{"compound": "MnS2O6F2", "space_group": "P-3", "system": "sheet, 3 layers", "method": "PBEsol+DMFT", "maximum long-time d-shell magnetic moment in the paramagnetic phase [μB]": 4.862, "largest instantaneous d-shell magnetic moment [μB]": 4.876}
{"compound": "monoclinic Fe3Ni4PdPt4", "space_group": "No. 6", "system": "point defect Pt_{Fe}^{0} (next to 5 Ni and 7 Pt), 24-atom simulation cell", "method": "r2SCAN", "average outward displacement of the defect's nearest neighbors [Å]": 0.037, "displacement d_max of the most displaced host atom [Å]": 0.080}
{"compound": "CaPtAl", "space_group": "P4/nmm", "system": "(100) surface, 10.5 Å film", "method": "PBEsol", "surface energy [J m⁻²]": 1.2}
{"compound": "tetragonal AuIn8 (100)", "space_group": "No. 139", "system": "9.8 Å thick", "method": "HSE06", "remark": "doubtful: it includes the strain energy of another functional's geometry", "surface energy [J m⁻²]": 0.3}
{"compound": "BaSrV4Mo2O16", "space_group": "C2/m", "method": "SevenNet-0 (machine-learned potential)", "VRH shear modulus G [GPa]": 7.25, "VRH Young's modulus [GPa]": 20.77, "highest zone-center phonon frequency of the computed cell [cm⁻¹]": 915.1, "Poisson's ratio from the Hill-averaged bulk and shear moduli": 0.432, "longitudinal acoustic velocity (polycrystalline average) [km s⁻¹]": 4.056, "transverse sound velocity v_t of the polycrystalline aggregate [km s⁻¹]": 1.406}
{"compound": "tetragonal CrO4Pd (110)", "space_group": "No. 109", "system": "6.7 Å thick", "method": "HSE06", "electron affinity (EA) [eV]": 6.2}
{"compound": "Ge13SiC2", "space_group": "P1", "system": "As substituting for Ge (site 2 of 13), 1 in 26", "method": "r2SCAN", "lattice constant a [Å]": 3.961, "lattice constant b [Å]": 6.516, "lattice constant c [Å]": 12.98, "mean dopant-site bond length (CN = 2) [Å]": 2.268, "change in average atomic volume [%]": 2.564}
{"compound": "tetragonal LaMnP2Ru (100)", "space_group": "No. 119", "system": "8.0 Å thick", "method": "PBEsol", "DOS near E_F (about ±0.2 eV) [states/eV per atom]": 0.715, "spin polarization ratio near the Fermi energy [%]": -13.81, "maximum atom-resolved spin moment [μB]": 2.387}
{"compound": "rhombohedral Al3HfPd4 (11-20)", "space_group": "No. 166", "system": "11.0 Å thick", "method": "vdW-DF2", "remark": "doubtful: it includes the strain energy of another functional's geometry", "surface energy [J m⁻²]": 0.8}
{"compound": "tetragonal GeInPd5", "space_group": "No. 123", "system": "point defect V_{Ge}^{0}, 28-atom simulation cell", "method": "HSE06", "DOS near E_F (about ±0.4 eV) [states/eV per atom]": 0.309}
{"compound": "InAl3Sb4", "space_group": "P-4m2", "system": "Te substituting for Sb (next to 4 Al), 1 in 16", "method": "mBEEF", "calculated max. energy gap near E_F [eV]": 1.117, "calculated energy of the lowest unoccupied state relative to the highest occupied state [eV]": 0.000}
{"compound": "rhombohedral CInZr6", "space_group": "No. 148", "system": "point defect B_{C}, sublattice concentration 1/4", "method": "r²SCAN+SOC", "remark": "doubtful: the average over energy may be far from the value at the Fermi level itself, and can even change the other way", "DOS near E_F (about ±0.4 eV) [states/eV per atom]": 0.889}
{"compound": "rhombohedral TaS2 (tantalum(IV) sulfide)", "space_group": "No. 166", "method": "LDA", "DOS near E_F (about ±0.4 eV) [states/eV per atom]": 0.461}
{"compound": "tetragonal As4MgSn2Zn", "space_group": "No. 82", "system": "point defect Ga_{Mg}, sublattice concentration 1/5", "method": "r2SCAN", "substitution energy [eV]": 1.2}
{"compound": "CuCrS2", "space_group": "R3m", "system": "(11-20) surface, 5.2 Å film", "method": "r2SCAN", "maximum atom-resolved spin moment [μB]": 3.269}
{"compound": "triclinic STe5", "space_group": "No. 1", "method": "rVV10", "VRH shear modulus G [GPa]": 13.29, "VRH Young's modulus [GPa]": 33.84, "highest zone-center phonon frequency of the computed cell [cm⁻¹]": 215.7, "Poisson's ratio from the Hill-averaged bulk and shear moduli": 0.273}
{"compound": "SrAuP", "space_group": "P213", "system": "(001) surface, 9.8 Å film", "method": "HSE06", "surface energy [J m⁻²]": 0.8}
{"compound": "tetragonal AgAl2Sc2", "space_group": "No. 127", "system": "point defect V_{Ag}^{0}, 30-atom cell, chemical potentials of the pure elements", "method": "r2SCAN", "energy of formation [eV]": 1.8}
{"compound": "orthorhombic AsF5KORb", "space_group": "No. 44", "method": "r2SCAN", "VRH shear modulus G [GPa]": 9.19, "VRH Young's modulus [GPa]": 24.25, "ΔE_mix vs. I4mm Rb2AsOF5 and I4mm K2AsOF5 [meV/atom]": 4.145, "Poisson's ratio from the Hill-averaged bulk and shear moduli": 0.319, "longitudinal acoustic velocity (polycrystalline average) [km s⁻¹]": 3.142, "transverse sound velocity v_t of the polycrystalline aggregate [km s⁻¹]": 1.620}
{"compound": "trigonal RhRu", "space_group": "No. 164", "method": "HSE06", "calculated bandgap [eV]": 0.0}
{"compound": "monoclinic ordered InP0.75As0.25", "space_group": "No. 6", "system": "point defect Fe_{In} (site 1 of 8), sublattice concentration 1/16", "method": "HSE06", "remark": "doubtful", "calculated max. energy gap near E_F [eV]": 0.730}
{"compound": "monoclinic AlBMn", "space_group": "No. 12", "system": "point defect H_{i}^{0}, 36-atom simulation cell", "method": "r2SCAN", "displacement d_max of the most displaced host atom [Å]": 0.090}
{"compound": "monoclinic HgPoSe2", "space_group": "No. 12", "system": "two-dimensional crystal, 1L", "method": "rVV10", "VBM depth below vacuum [eV]": 5.6}
{"compound": "tetragonal Ag7Cu3", "space_group": "No. 123", "method": "LDA", "DOS near E_F (about ±0.2 eV) [states/eV per atom]": 0.292}